First-principles data

| formula | system | functional | result |
|---|---|---|---|
| AlAs (aluminum arsenide) | vacancy-H pair (V_Al–H_i), charge -2, atom: As with 3 Al at 2.40 to 2.41 Å, 2.3 Å from the defect | r2SCAN | net Bader charge on As in the ground state -1.81 e; Bader charge difference Δq of As (defective minus pristine crystal) 0.18 e |
| GaAs (gallium arsenide) | B-Zn pair (B_Ga–Zn_Ga), charge state -1 | r2SCAN | Bader partial charge q on one arsenic atom lying 1.2 Å from the defect center -0.54 e; mean Bader charge on 2 As atoms at 2.9 Å from the defect centre -0.54 e; mean Bader charge on 2 As atoms at 3.2 Å from the defect centre -0.68 e; mean Bader charge on 4 Ga atoms at 3.4 Å from the defect centre 0.66 e; Bader partial charge q on one arsenic atom lying 3.9 Å from the defect center -0.54 e; Bader partial charge q on one arsenic atom lying 4.2 Å from the defect center -0.67 e |